Compound & Symmetry & Case & Method & Electron affinity (EA) [eV] \\
\hline
Sr2Cu2ZnO2S2 & I4/mmm & (103) surface, ending in half a plane of ZnO over Sr, from the bulk band edges & HSE & 1.7 \\